[LDA] Ca2MnI6 (P-31m), at 1 GPa: calculated bandgap = 1.24 eV
[PBEsol] Au2PbSb (P4/mmm), on the lattice of Au2SnSb: calculated bandgap = 0.00 eV